Computed values

Q: What does HSE06 give for Mg on Hf's site next to Ta on Hf's site in monoclinic HfO2 (P21/c) (charge -2, spin 1/2, about C1 symmetry, nucleus: O with 1 Hf at 1.97 Å, 1 Ta at 1.99 Å and 1 Mg at 2.15 Å, 1.99 Å from the atom with the most spin)?
A: The isotropic ¹⁷O hyperfine coupling a is 5.21 MHz, the axial ¹⁷O hyperfine coupling b (A∥ = a + 2b) is -3.79 MHz, the quadrupole coupling eQVzz/h of ¹⁷O is -1.82 MHz, the field-gradient asymmetry η is 0.86, the net spin on the atom (in its Voronoi cell) is 0.040 electrons and the net s spin on the atom (in its PAW sphere) is -0.001 electrons.

Task: estimate the PBEsol on HSE06 geometries result for a defect pair of a germanium substitutional on zirconium and an yttrium substitutional on zirconium in m-zirconia (charge 0, spin 1/2, about C1 symmetry, nucleus: O with 3 Zr at 2.05 to 2.17 Å, 2.74 Å from the atom with the most spin) (remark: a lower, rearranged state exists).
Answer: isotropic ¹⁷O hyperfine coupling a -2.19 MHz, axial ¹⁷O hyperfine coupling b (A∥ = a + 2b) -4.60 MHz, quadrupole coupling eQVzz/h of ¹⁷O -0.48 MHz and net spin on the atom (in its Voronoi cell) 0.028 electrons

Q: What does PBEsol on HSE06 geometries give for a defect pair of a germanium substitutional on aluminum and a germanium substitutional on aluminum in corundum (alumina) (charge -1, spin 1/2, about C1 symmetry, nucleus: O with 3 Al at 1.83 to 1.94 Å and 1 Ge at 2.05 Å, 2.05 Å from the atom with the most spin) (remark: this charge is never the stable one)?
A: The isotropic ¹⁷O hyperfine coupling a is -116 MHz, the axial ¹⁷O hyperfine coupling b (A∥ = a + 2b) is -19.1 MHz, the quadrupole coupling eQVzz/h of ¹⁷O is 2.24 MHz and the net spin on the atom (in its Voronoi cell) is 0.123 electrons.

Task: estimate the HSE06 result for a defect pair of a carbon substitutional on oxygen and a lanthanum substitutional on zirconium in ordered Hf0.5Zr0.5O2 (No. 7) (polar orthorhombic phase, Hf and Zr in alternate (001) planes, charge 0, spin 1/2, on the O site with 1 Hf and 2 Zr at a mean 2.11 Å, about C1 symmetry, nucleus: O with 2 Hf at 2.15 to 2.18 Å and 2 Zr at 2.15 to 2.36 Å, 2.55 Å from the atom with the most spin).
Answer: isotropic ¹⁷O hyperfine coupling a -18.9 MHz, axial ¹⁷O hyperfine coupling b (A∥ = a + 2b) -5.00 MHz, net spin on the atom (in its Voronoi cell) 0.033 electrons, net s spin on the atom (in its PAW sphere) 0.002 electrons and net p spin on the atom (in its PAW sphere) 0.023 electrons